Computed values

According to DD-PBE0 on HSE06 geometries, B on Ga's site next to interstitial F in wurtzite GaN [P63mc] (charge 0, spin 1/2, about Cs symmetry, nucleus: Ga with 4 N at 1.92 to 1.95 Å, 1.92 Å from the atom with the most spin) (remark: the isotropic part lacks core polarization) has an isotropic ⁶⁹Ga hyperfine coupling a of -37.9 MHz and an axial ⁶⁹Ga hyperfine coupling b (A∥ = a + 2b) of 2.53 MHz.
According to r2SCAN on HSE06 geometries, Mg on Ga's site next to Zn on Ga's site in beta-Ga2O3 [C2/m] (charge 0, spin 1, on the Ga site with 4 O at a mean 1.84 Å and the Ga site with 6 O at a mean 2.00 Å, about C1 symmetry, nucleus: Ga with 4 O at 1.81 to 1.90 Å, 4.81 Å from the atom with the most spin) (remark: the ground state is unsure; the isotropic part lacks core polarization; in a test radical the isotropic part was over 25% off the all-electron value) has an isotropic ⁶⁹Ga hyperfine coupling a of -34.0 MHz and an axial ⁶⁹Ga hyperfine coupling b (A∥ = a + 2b) of -0.59 MHz.